crystal	space group	theory	remark	result
CeNb2Sb4	Pbcm	r2SCAN+rVV10	-	largest atomic moment 0.95 μB; magnetisation 0.00 T; size of the spin polarisation at Fermi level 0.00 %; lead of parallel spins over the best other order -11 meV per magnetic atom
LiFeAsO4	I-4	r2SCAN+U	the magnetic order is undecided	largest atomic moment 3.37 μB; magnetisation 0.50 T; lead of parallel spins over the best other order -0.1 meV per magnetic atom